Calculated properties

- elemental tantalum [Im-3m, cubic], Ta-site Ag at an edge dislocation with b ∥ ⟨100⟩, ⟨100⟩(011) slip system, dislocation line along ⟨011⟩, one defect every 9.3 Å along the dislocation: r²SCAN on PBEsol geometries (remark: this method missed its lab check) binding energy to the dislocation (positive if they attract) 0.67 eV
- indium monophosphide [F-43m, cubic], Ge on In's site at the P core of the perfect 60° dislocation, Burgers vector 1/2⟨110⟩, line along ⟨110⟩, glide plane (111), core structure: glide set, with a 5/7 ring and a single period, one defect per 16.7 Å of line: HSE06 on r²SCAN geometries (remark: the same calculation in r2SCAN missed its lab check in Si; includes the potential of a charged line, which depends on the cell) binding energy to the dislocation (positive if they attract, charge +1) 0.75 eV
- boron monophosphide [F-43m, cubic], substitutional P on the B site at the B-core 30° Shockley partial, Burgers vector 1/6⟨112⟩, line along ⟨110⟩, glide plane (111), core structure: glide set, with its core atoms paired along the line, one defect per 12.8 Å of line: r²SCAN (remark: this method missed its lab check in Si; includes the potential of a charged line, which depends on the cell) binding energy to the dislocation (positive if they attract, charge +2) 1.80 eV, binding energy to the dislocation (positive if they attract, charge +1) 1.74 eV
- carborundum [F-43m, cubic], Nb_Si at the perfect screw dislocation, Burgers vector 1/2⟨110⟩, line along ⟨110⟩, core structure: glide set, reconstructed with a double period, one defect per 12.3 Å of line: r²SCAN (remark: this method missed its lab check in Si) binding energy to the dislocation (positive if they attract, charge +1) 1.25 eV